Computed values

At the r2SCAN molecular dynamics level, the recoil ejection of HfF from the surface of m-HfO2(-111) (bare, then O exchanged for 2 F, 1.5/nm²) (kick along the outward normal to the group HfF as a whole with ligands that it shared with its neighbours, which has 6 Hf-O and 1 F-Hf bonds to the surface and whose Hf lies 1.93 Å below the highest atom, 1.31 nm² cell at 0 K, one trajectory after a recoil of 25.41 eV, the departing fragment being the kicked atoms with any ligands that hung on them, less any that have broken away) shows a kinetic energy of the leaving fragment in the normal direction, t = 10.3 fs of 23.63 eV, a kinetic energy of the leaving fragment in the normal direction, t = 21.68 fs of 20.54 eV, a kinetic energy of the leaving fragment in the normal direction, t = 33.74 fs of 17.63 eV, a kinetic energy of the leaving fragment in the normal direction, t = 46.84 fs of 14.80 eV, a kinetic energy of the leaving fragment in the normal direction, t = 59.18 fs of 12.67 eV and a kinetic energy of the leaving fragment in the normal direction, t = 73.9 fs of 10.44 eV.
At the r2SCAN molecular dynamics level, the recoil ejection of AlF from the surface of surface obtained by adding 9.4 F atoms per nm² to bare Al(100) (kick along the outward normal to the group AlF as a whole, which has 4 Al-F bonds to the surface and whose Al lies 2.09 Å below the highest atom, 1.27 nm² cell at 0 K, one trajectory after a recoil of 10.63 eV, the departing fragment being the kicked atoms with any ligands that hung on them, less any that have broken away) (remark: may be off, as the trajectory didn't conserve energy well) shows a kinetic energy of the leaving fragment in the normal direction, t = 8.11 fs of 9.07 eV, a kinetic energy of the leaving fragment in the normal direction, t = 16.87 fs of 6.15 eV, a kinetic energy of the leaving fragment in the normal direction, t = 27.41 fs of 4.26 eV, a kinetic energy of the leaving fragment in the normal direction, t = 40.27 fs of 3.21 eV, a kinetic energy of the leaving fragment in the normal direction, t = 56.7 fs of 2.28 eV and a kinetic energy of the leaving fragment in the normal direction, t = 73.41 fs of 1.47 eV.